Simulation summary

We ran r²SCAN, against HSE06's band edges on substitutional B on the Ge site (BGe) in trigonal BaGe4O9 (barium tetragermanate) in P321 and found that its donor ionisation energy (E_C − E_D) is 3.54 eV. We ran r²SCAN, against HSE06's band edges on interstitial Al in Cu2MgSiS4 in Pmn21 and found that its donor ionisation energy (E_C − E_D) is 1.34 eV, its energy of the defect's acceptor level (E_VBM = 0) is 2.01 eV and its ionization energy of the deepest defect level, measured from the nearer band edge is 1.34 eV. When substitutional Sb on the Se site (SbSe) in cubic Ge1 Sc2 Se4 in Fd-3m is calculated with r²SCAN+rVV10, against HSE06's band edges, the donor ionisation energy (E_C − E_D) is 1.03 eV, the energy of the defect's acceptor level (E_VBM = 0) is 0.22 eV and the ionization energy of the deepest defect level, measured from the nearer band edge is 0.22 eV. When a Na interstitial defect (Na_i) in A-type lanthana is calculated with r²SCAN, against HSE06's band edges, the donor ionisation energy (E_C − E_D) is 0.21 eV and the ionization energy of the deepest defect level, measured from the nearer band edge is 0.21 eV.